First-principles data

compound; space group; theory; volume per atom [Å3/atom]
Ca2Ni2CN; P4/mmm; r²SCAN+rVV10; 15.2